Calculated properties

According to DFT (PBE), TiPbO2Te (space group P4/mmm) (remark: without LO-TO splitting) has a maximum zone-center phonon frequency (no LO-TO splitting) of 336 cm-1.